Calculated properties

non-crystalline SiO₂ with 4.1 surface OH groups per square nanometer, reaction [C5H13O2Si]* + Ru(PhEt)(Et-chd) → [C5H13O2Si]Ru(PhEt)* + Et-chd (Ru(PhEt)(Et-chd) = (1-ethyl-1,4-cyclohexadiene)(ethylbenzene)ruthenium) at a full inhibitor layer of trimethoxy(propyl)silane (bound by Si(nPr)(OMe)3 + H* → SiC5H13O2* + CH4O; 2.8 per nm²), less one molecule per cell,, 1.45 nm² supercell, gas pressure 10 Pa by transition-state theory on optB88-vdW//r2SCAN+rVV10 (remark: not checked against measurements; from a constrained structure, not a true saddle; one patch of a glass that a learned potential made; the constraint may raise the top; the products lie above the transition state; the separated products may be too high; the slab has a lower form; with estimated vibrations) → log10 of the net rate per site in s⁻¹, ignoring competing reactions (150 °C) -25.1, log10 of the net rate per site in s⁻¹, ignoring competing reactions (250 °C) -20.6, log10 of the net rate per site in s⁻¹, ignoring competing reactions (350 °C) -17.6